AM05 gives hexagonal AlCu (#187) (-2% uniaxial strain along [1-100]) a DOS near E$_{F}$ (about ±0.2 eV) of 0.233 states/eV per atom, a Fermi-surface average of v$_{F}$ of 8.256 10⁵ m/s, a strain-induced change in total energy of 1.877 meV per atom and a uniaxial stress (tension positive) of -2.826 GPa. DFT-PBE predicts that hexagonal ScTaInC (#186) (remark: doubtful: it includes the strain energy of another functional's geometry) has a heat of formation of -0.58 eV/atom. DFT-PBEsol gives orthorhombic BaF$_{2}$ (barium fluoride) (#62) (on the lattice of PbF2) a mean nearest-neighbour distance of 2.544 Å and a mean bond length between the Ba site and its 7 nearest neighbours of 2.585 Å. LAK gives cubic Mg$_{4}$OsN$_{4}$ (#215) (remark: doubtful: it includes the strain energy of another functional's geometry) a heat of formation of 0.01 eV/atom. DFT-r2SCAN gives orthorhombic Hf$_{2}$NbTaSi$_{4}$ (#47) (at 12 GPa) a V/N of 15.4 Å^3/atom. DFT-PBE predicts that hexagonal Sr$_{2}$AgAuSb$_{2}$ (#187) (on the lattice of Sr2AgAuBi2) has a mean nearest-neighbour distance of 3.091 Å and a mean bond length between the Sb site and its 3 nearest neighbours of 2.839 Å. DFT (LDA) predicts that α-cristobalite silica (#92) has a lowest Γ-point phonon frequency excluding acoustic modes (imaginary reported as negative) of 60.40 cm⁻¹. DFT-PBE gives rhombohedral Hf$_{4}$S$_{7}$Se (#160) a CBM effective mass of 0.31 m_e. optB86b-vdW+U gives cubic Pb$_{2}$FeTaO$_{6}$ (lead iron tantalate) (#225) (spins ferromagnetic) a calculated band gap of 1.76 eV. PET-OMat-S (machine-learned potential) predicts that ScInAl2N4 (P2/m) has a V/N of 10.3 Å^3/atom. optB88-vdW predicts that rhombohedral Li$_{4}$AuCuSb$_{2}$ (#160) (+3% biaxial strain in the (0001) plane, other dimensions held) has a strain-induced change in total energy of 12.24 meV per atom and a mean in-plane stress σ$_{∥}$ (positive = tensile) of 3.479 GPa. DFT-r2SCAN gives Ag11CuSn4 (Fmm2) (+3% biaxial strain in the (010) plane, other dimensions held) a DOS near E$_{F}$ (about ±0.4 eV) of 0.257 states/eV per atom, a strain-induced change in total energy of 18.54 meV per atom and a mean in-plane stress σ$_{∥}$ (positive = tensile) of 4.921 GPa.